orthorhombic HfPd8Al2 (Immm), neutral Al vacancy (VAl), 33-atom supercell, elemental reference states
functional: PET-OMAD-S (machine-learned potential)
energy of formation: 3.63 eV